Crystal	Symmetry	System	Theory	Remark	Result
GaAl₅N₅P	R3, #146	-	r²SCAN	without LO-TO splitting	highest zone-center phonon frequency 713 cm-1
AuCu₄In	F4̄3m, #216	-	SevenNet-0 (machine-learned potential)	-	volume 14.4 Å³/atom
ordered In₀.₂₅Al₀.₇₅Sb	P4̄3m, #215	-	MACE-MPA-0 (machine-learned potential)	-	volume 31.3 Å³/atom
LuScTe₂BrCl	Pmm2, #25	+3% biaxial strain parallel to (001)	rVV10	-	energy relative to the unstrained cell 15.47 meV/atom; mean in-plane stress, positive in tension 2.475 GPa
BaSr₂Mg₂O₅	C2/m, #12	-	r²SCAN	-	mean distance from the Mg site to its 6 nearest neighbours 2.311 Å
Na₃LuBr₆	R3, #146	constrained to the Na₃LuCl₆ lattice	PET-MAD-S 1.6+D3(BJ) (machine-learned potential)	without LO-TO splitting	highest zone-center phonon frequency 245 cm-1
W₄Rh	I4/m, #87	constrained to the W₄Ag lattice	PBEsol+DMFT	-	largest lasting moment of a d shell in the paramagnet 0.141 μB; largest instantaneous moment of a d shell 1.296 μB; mass enhancement of the quasiparticles 1.056
Cd5MgS4Te2	P3m1	-	MACE-MPA-0 (machine-learned potential)	-	formation energy -0.68 eV/atom